Computed values

When Mg7Zn2Al2 (C2/m) is calculated with PBEsol, the DOS near E<sub>F</sub> (about ±0.4 eV) is 0.383 states/eV per atom, the VRH shear modulus G is 20.33 GPa, the Hill Young's modulus E<sub>H</sub> is 53.53 GPa, the ν<sub>H</sub> is 0.317, the v<sub>L</sub> (polycrystal) is 5.264 km s⁻¹ and the transverse acoustic velocity v<sub>T</sub> in polycrystalline form is 2.726 km s⁻¹.

We ran r2SCAN on Fe5CoPd4 (Pmmm) and found that its E<sub>form</sub> is -0.1 eV atom⁻¹.

When the neutral Pt vacancy (V<sub>Pt</sub>) in Mn1 Pd2 Pt1 (P4/mmm, #123) (32-atom supercell) is calculated with PBEsol, the DOS near E<sub>F</sub> (about ±0.4 eV) is 0.985 states/eV per atom, the degree of spin polarisation around E<sub>F</sub> is 20.74 %, the net spin magnetization integrated over the cell is 34.33 μB and the maximum atom-resolved spin moment is 3.890 μB.

We ran r²SCAN0 on Te substituting for S in Cu2ZnSnS4 (I-4) (1 in 16) and found that its calculated largest energy gap near the Fermi level is 2.076 eV and its calculated HOMO-LUMO energy gap ΔE<sub>HL</sub> is 2.076 eV.